Crystal  Space group  System  Method  Result
Sr4CuNi3Ge2Si2  Fmm2  -  DFT-PBEsol  calculated electronic band gap 0.00 eV
MgLa2Y (110)  P4mm, no. 99  10.4 Å thick  DFT-r2SCAN  work function 3.01 eV